Computed values

r2SCAN+rVV10 predicts that a single Mo adatom on Cu(100) with 0.25 ML Sb substituted into the top layer (remark: not checked against measurements; the search for paths was incomplete; a lower site may have been missed; the adatom is metastable, as it's lower once it enters or rearranges the surface; the added element's arrangement is assumed) has an activation barrier for atomic exchange between the adatom and the surface layer of 0.000 eV.